Computed values

r2SCAN meta-GGA predicts that tetragonal dimagnesium cobalt pentahydride has a mean ΔE for complete H2 loss of 0.96 eV per molecule and a theoretical gravimetric H2 release capacity of 4.48 %.